PBEsol + harmonic transition-state theory on rescaled r2SCAN geometries and vibrations gives C migration by the interstitial mechanism in IrO2 (space group P42/mnm) (at rest C takes a site of O and pushes that atom out, in the fastest direction, along [001], under 1 bar each of CH4 and H2, as if the solution stayed dilute and no compound formed) (remark: not checked against measurements) a log₁₀ of the permeability Φ (atoms m⁻¹ s⁻¹) at 100 °C of -64.1, a log₁₀ of the permeability Φ (atoms m⁻¹ s⁻¹) at 400 °C of -23.4 and a log₁₀ of the permeability Φ (atoms m⁻¹ s⁻¹) at 800 °C of -4.3.
r2SCAN + harmonic transition-state theory predicts that diffusion of interstitial B in trigonal vanadium nitride (V2N) (space group P-31m) (in the fastest direction, within the (001) plane, under 1 bar each of B2H6 and H2, as if the solution stayed dilute and no compound formed) (remark: not checked against measurements; the lowest interstitial has a host atom off its site, which may take a high barrier to reach; in the undisturbed crystal it would dissolve less, bind to vacancies more strongly and perhaps move faster; one saddle of the network is mostly a move of host atoms, with an assumed prefactor) has a log₁₀ of the permeability Φ (atoms m⁻¹ s⁻¹) at 100 °C of -12.7.
r2SCAN + harmonic transition-state theory predicts that B migration by the interstitial mechanism in Ni2Si (space group Pnma) (in the fastest direction, along [010], under 1 bar each of B2H6 and H2, as if the solution stayed dilute and no compound formed) (remark: not checked against measurements; reaching this path from the most stable site may cost more) has a log₁₀ of the permeability Φ (atoms m⁻¹ s⁻¹) at 100 °C of -7.8, a log₁₀ of the permeability Φ (atoms m⁻¹ s⁻¹) at 400 °C of 7.8 and a log₁₀ of the permeability Φ (atoms m⁻¹ s⁻¹) at 800 °C of 15.2.
r2SCAN + harmonic transition-state theory predicts that diffusion of interstitial B in hexagonal niobium silicide (NbSi2) (space group P6_222) (in the fastest direction, within the (001) plane, under 1 bar each of B2H6 and H2, as if the solution stayed dilute and no compound formed) (remark: not checked against measurements; beyond the dilute limit, so only a formal value) has a log₁₀ of the permeability Φ (atoms m⁻¹ s⁻¹) at 400 °C of 4.6 and a log₁₀ of the permeability Φ (atoms m⁻¹ s⁻¹) at 800 °C of 13.4.
r2SCAN+rVV10 + harmonic transition-state theory on rescaled r2SCAN geometries and vibrations predicts that F migration by the interstitial mechanism in ZrB2 (space group P6/mmm) (in the fastest direction, within the (001) plane, under 1 bar of F2, as if the solution stayed dilute and no compound formed) (remark: not checked against measurements) has a log₁₀ of the permeability Φ (atoms m⁻¹ s⁻¹) at 100 °C of -35.4, a log₁₀ of the permeability Φ (atoms m⁻¹ s⁻¹) at 400 °C of -11.7 and a log₁₀ of the permeability Φ (atoms m⁻¹ s⁻¹) at 800 °C of -0.7.